Task: estimate the r²SCAN+rVV10 result for MgHg30Be8TcSe40 (P1) (remark: the magnetic order is undecided).
Answer: largest atomic moment 3.23 μB, magnetisation 0.00 T, size of the spin polarisation at Fermi level 0.00 % and lead of parallel spins over the best other order -1 meV per magnetic atom

Task: estimate the r²SCAN+U result for SrNiO2 (Pmmm).
Answer: largest atomic moment 1.57 μB, magnetisation 0.00 T and lead of parallel spins over the best other order -129 meV per magnetic atom

Q: What does r²SCAN+U give for Fe13O20 (P21/c)?
A: The largest atomic moment is 3.89 μB, the magnetisation is 0.00 T and the lead of parallel spins over the best other order is -229 meV per magnetic atom.

Task: estimate the r2SCAN result for zirconium technetium nitride (ZrTcN3) (Cmcm, #63).
Answer: largest atomic moment 0.70 μB, magnetisation 0.00 T, size of the spin polarisation at Fermi level 0.00 % and lead of parallel spins over the best other order -40 meV per magnetic atom

Task: estimate the r²SCAN+U result for iridium molybdenum oxide (IrMoO4) (P2/c, #13).
Answer: largest atomic moment 1.11 μB, magnetisation 0.18 T, size of the spin polarisation at Fermi level 99 % and lead of parallel spins over the best other order 41.7 meV per magnetic atom

Q: What does r2SCAN give for yttrium magnesium silicide (Y4Mg3Si2) (P2/m, #10) (remark: the magnetic order is undecided)?
A: The largest atomic moment is 0.07 μB, the magnetisation is 0.01 T, the size of the spin polarisation at Fermi level is 1 % and the lead of parallel spins over the best other order is 1 meV per magnetic atom.

Task: estimate the r2SCAN result for vanadium antimonide (V2Sb) (I4/mmm, #139) (remark: the magnetic order is undecided).
Answer: largest atomic moment 1.36 μB, magnetisation 0.00 T and size of the spin polarisation at Fermi level 0.00 %

Task: estimate the r2SCAN result for Sc22Ba4Cs2Ge6N17 (I4/mmm, #139) (remark: the magnetic order is undecided).
Answer: largest atomic moment 0.06 μB, magnetisation 0.01 T and size of the spin polarisation at Fermi level 40 %